Computed values

| Compound | Space group | System | Theory | Remark | Result |
|---|---|---|---|---|---|
| Ir-Al compound IrAl | Pm3̄m | vacancy-mediated migration of Co, Ir-site substitutional–vacancy pair, vacancy also on the Ir site | optB86b-vdW on r2SCAN geometries | the same calculation in r2SCAN missed its lab check; may not be converged with the cell's size; an upper bound | extrinsic diffusion activation energy (fixed vacancy concentration) 4.44 eV |
| Si₃H₈ adsorbed at 5.7 CO nm⁻² precoverage on the Ni-terminated δ-Ni₂Si(100) surface (axes b<a<c) | - | supercell area of 1.05 nm² | rev-vdW-DF2 | the layer rearranges into a higher form than its reference, and a lower one may exist; it may split as it lands | q_Bader(ads) 0.09 e; adsorption-induced work function shift Δφ -0.37 eV; highest adsorbate normal-mode frequency (harmonic approximation) 2203 cm^-1 |
| 3C-SiC | - | Ag substitutional on Si, 3C polytype, charge +1, spin 1, about C3v symmetry, nucleus: Si with 4 C at 1.85 to 1.88 Å, 1.85 Å from the atom with the most spin, mean of 6 alike | r2SCAN on HSE06 geometries | - | integrated spin magnetization in the atom's Voronoi volume 0.009 electrons |
| vanadium silicide VSi₂ | P6₂22 | diffusion of interstitial S, kick-out path with S replacing Si, parallel to [001], the direction of lowest diffusivity | PBEsol + harmonic transition-state theory on rescaled r2SCAN geometries and vibrations | not checked against measurements; an unconverged hop may be higher; most of the impurity would be trapped at vacancies, so a measured diffusivity would be lower; reaching this path from the most stable site may cost more | common logarithm of the diffusion constant in m² s⁻¹ at 100 °C -16.0; common logarithm of the diffusion constant in m² s⁻¹ at 400 °C -11.6; common logarithm of the diffusion constant in m² s⁻¹ at 800 °C -9.6; Arrhenius activation energy Ea of diffusion at 400 °C 0.72 eV; log10 of the diffusion pre-exponential factor D0 (m²/s) at 400 °C -6.2 |
| amorphous mixed oxide of indium, gallium and zinc in the atomic proportions 1:1:2 | - | O atom (bonded to 2 Ga and 1 Zn; 3.01 Å from the defect) at an O vacancy holding one H (charge +1; as H on metal; the missing O was bonded to 1 In and 2 Zn; nearest metals Zn at 1.9 Å, Zn at 1.9 Å, In at 2.8 Å, Ga at 3.2 Å and Ga at 3.4 Å) | r²SCAN | such values missed their lab check; a learned potential made the glass | ¹⁷O quadrupolar coupling constant C_Q 5.45 MHz; quadrupolar asymmetry parameter ηQ 0.06 |
| Cu occupying Al sites at the coincidence-lattice interface of RuAl(110) against Ta-terminated TaN(0001) (WC structure) | - | one solute per 1.51 nm² of interface, lattice-matched at 6:10 surface cells with a 24.7° twist, mismatch strain of 1.6% and -0.5% taken up by TaN | GGA-PBEsol | the same calculation in r2SCAN missed its lab check; an idealized interface, with no sites tried inside the TaN; the conductor would break within itself first | free-surface minus interface segregation energy per solute atom (Rice-Wang, negative = embrittling), with the solute on the TaN fracture surface 1.53 eV |
| reaction Al(CH3)3* → Al(CH3)2* + CH3* on Al-terminated θ-CuAl2(001) precovered with 3.8 (Cp) per nm² | - | supercell area of 1.83 nm² | r2SCAN+rVV10//rev-vdW-DF2 | this method puts whole depositions too far uphill; the surface itself rearranges; an adsorbed state may be short-lived; the search may have missed a lower arrangement of the layer | ΔrE for separately adsorbed species 1.15 eV |
| reaction Ru(chd)* → Ru(cyclo[CH2CHCHCHCHCH])* + H* on Al/Ru-terminated RuAl(110) | - | chd: 1,3-cyclohexadiene | harmonic transition-state theory on RPBE//rev-vdW-DF2 | the barrier may be too low, as DFT didn't follow the whole path | log₁₀ of the forward rate constant kf (s⁻¹) at 200 °C 9.7; log₁₀ of the forward rate constant kf (s⁻¹) at 300 °C 10.2; log₁₀ of the forward rate constant kf (s⁻¹) at 400 °C 10.7 |
| 2H-MoSe₂ | P6₃/mmc | Gd substitutional on Mo | G0W0 from r2SCAN + r2SCAN+rVV10 relaxation energies | a charge may not be stable; not converged with the cell's size; not checked against measurements; 4f levels left out | triple acceptor level (−3/−2) above Ev 1.29 eV |
| amorphous In-Zn mixed oxide with a molar In-to-Zn ratio of 2:1 | - | O atom (bonded to 3 In and 1 Zn at 1.89 to 2.33 Å), no defects, quench #3 | r2SCAN with semicore states | such values missed their lab check; a learned potential made the glass | ¹⁷O quadrupolar coupling constant C_Q 1.46 MHz |
| Si₄O₅N₂/Si(001) | - | N atom (bonded to 3 Si at 1.72 to 1.77 Å; 3.8 Å from the defect's centre; 1.7 Å into the amorphous Si4O5N2 from the interface) at a Si dangling bond (backed by three Si, a model of the Pb1 centre) with added O (charge +1; 0.5 Å into the Si from the interface) in a stack | HSE06 ΔSCF | atoms' shifts narrowly missed their lab check; one small model of the interface | N 1s core-level shift with respect to the mean binding energy in the interior of a-Si₄O₅N₂ without the defect 0.00 eV |
| gas-phase dissociation Mg(NHMe)(NEtMe)⁺ → Mg(NEtMe) + NHMe⁺ (rearranged) | - | - | ωB97M-V//ωB97X-D3(BJ) | not checked against measurements | 0 K dissociation energy 2.11 eV |
| reaction Ni(tmeda)Cl2* → Ni(tmeda)Cl* + Cl* on Al/Ni-terminated NiAl(110) precovered with 6.1 Cl per nm² | - | 1.64 nm² cell, tmeda: tetramethylethylenediamine | harmonic transition-state theory on RPBE//rev-vdW-DF2 | the barrier may be too high, as the path starts above the reactants' lowest state; the layer rearranges into a higher form than its reference, and a lower one may exist; the search may have missed a lower arrangement of the layer; no saddle was found on the path; may be too fast, as any rise to the separated fragments isn't counted; may be bound too weakly, as this method favours another spin | log₁₀ of the forward rate constant kf (s⁻¹) at 200 °C -0.1; log₁₀ of the forward rate constant kf (s⁻¹) at 300 °C 2.4; log₁₀ of the forward rate constant kf (s⁻¹) at 400 °C 4.1 |
| am-InGaZnO₄ with a surface OH concentration of 6.9 per nm² | - | Zr atom (in C6H16N2Zr; bonded to 2 N, and to 2 O of the surface) of the adsorbed product of the step O-H* + O-Zr(NEtMe)3* → (O)2Zr(NEtMe)2* + HNEtMe (earlier: Zr(NEtMe)4 binds at O-H and loses NEtMe as HNEtMe), adsorbate coverage of 0.86 per nm² | r2SCAN on r2SCAN+rVV10 geometries | one small patch, and a learned potential made the glass; the surface is metastable, as it has a lower form; the product may have lower forms | Bader atomic charge q(Zr) in the electronic ground state 2.44 e; final-state partial charge on Zr from Bader analysis, including the charge of the core hole 2.41 e; adsorbate's uptake of Bader electrons in response to core ionisation (overstates the charge transfer) 0.43 |
| gaseous Ga(EtCp)Me2 | - | name: (ethylcyclopentadienyl)dimethylgallium | binary-encounter-Bethe (BEB) theory on G0W0 levels//ωB97X-D3(BJ) | not checked against measurements | electron energy at which the ionization cross section peaks 71 eV |
| SiH₂Cl₂(ads) → SiHCl₂(ads) + H(ads) on C54 TiSi₂(111) (Si termination, C₆H₆ precoverage 1.7 nm⁻²) | - | supercell area of 1.82 nm² | optB88-vdW//rev-vdW-DF2 | not checked against measurements; it may split as it lands | ΔrE for separately adsorbed species -0.55 eV |
| shorted capacitor of polar (Pca21) Hf0.5Zr0.5O2 (001) on Ti-ended TiN(111) and under Au(111) | - | 8 cation planes thick, ordered alloy, rock-salt TiN and fcc Au strained to fit the film, abrupt single-domain model, polarization counted from cubic fluorite, polarized toward the top interface | PBEsol on r2SCAN+rVV10 geometries | not checked against measurements; an electrode reconstructed | E⊥ in the film (normal to the film plane, negative if opposing P) 11.9 MV/cm |
| tantalum carbide TaC | Fm3̄m | vacancy-mediated migration of Sn, Ta-site substitutional–vacancy pair, vacancy also on the Ta site | PBEsol on r2SCAN geometries | the same calculation in r2SCAN missed its lab check | extrinsic diffusion activation energy (fixed vacancy concentration) 5.31 eV |
| the gas-phase reaction Al(CH3CH(CH3)O)(CH3)2 + SiCl(OSiH3)3 → Al(CH3CH(CH3)O)(CH3)Cl + Si(CH3)(OSiH3)3 | - | second reactant: a molecular model of a chloride; surface modeled: silica | PW6B95-D3(BJ)//ωB97X-D3(BJ) | not checked against measurements; another of the model's groups binds in the highest saddle, which may lie too low | singlet TS enthalpy relative to isolated reactants (T = 298 K) 28.6 kJ/mol |
| the gas-phase dissociative electron attachment e⁻ + CoCp(NCMe) → CoCp⁻ + MeCN | - | NCMe: acetonitrile | ωB97M-V//ωB97X-D3(BJ) | not checked against measurements; a ground state's spin is unsure; a structure keeps a stray imaginary mode | thermochemical threshold at 0 K 0.71 eV |
| aqueous hydrolysis of the Si-O bond of the silicon cluster model SiH₂(SiH₃)-OH | - | direct reaction in pure water with no adduct, 3 more waters included explicitly, alternative to the lowest route found | ωB97M-V/C-PCM//B3LYP-D4 | this method missed its lab check | effective activation Gibbs energy at 25 °C (maximum rise above the lowest preceding minimum, reactants included) 101.1 kJ/mol |
| fluorinated β-Ga2O3(010), with 11.6 F per nm² | - | ligand transfer F* + SiH4 → H* + SiH3F, which hands H to a top Ga atom (originally bonded to 3 F and 2 O), 1.37 nm² cell | transition-state theory on HSE06-D3(BJ)//r2SCAN+rVV10 | r2SCAN+rVV10 missed its lab check on barriers; the surface is metastable, as it has a lower form | log10 of the reaction rate per free site (s⁻¹) from the gas at 1 Torr and 150 °C 4.3; log10 of the reaction rate per free site (s⁻¹) from the gas at 1 Torr and 250 °C 4.0; log10 of the reaction rate per free site (s⁻¹) from the gas at 1 Torr and 350 °C 3.8; log10 of the rate constant (s⁻¹) from the adsorbed state at 150 °C 7.6; log10 of the rate constant (s⁻¹) from the adsorbed state at 250 °C 8.6; log10 of the rate constant (s⁻¹) from the adsorbed state at 350 °C 9.2 |
| fluorite CeO₂ | - | Co at an interstitial site | r²SCAN | - | Bader charge of the Co atom in charge state +4 1.49 e; Bader charge of the Co atom in charge state +2 1.22 e; Bader charge of the Co atom in charge state +1 1.03 e |
| atomic N adsorbed on Ir(111) precovered with 2.5 Me-amd per nm² | - | 1.61 nm² cell, Me-amd: N,N'-dimethylacetamidinate | rev-vdW-DF2 | - | minimum bond length from adsorbed-species nitrogen to surface iridium 1.96 Å |